Calculated properties

HSE06 gives Ac2 O8 Si2 Sr1 (R-3m, no. 166) a calculated least direct gap of 6.15 eV.
phonons alone in r²SCAN, at 300 K predicts that B2 rhodium aluminide (Pm-3m, no. 221) (spin-orbit: if heavy) has a phonon-limited resistivity at 300 K in r2SCAN, with any correction for spin-orbit coupling of 4.19 μΩ cm and a mean free path of electrons at 300 K in r2SCAN, with any correction for spin-orbit coupling of 59.0 nm.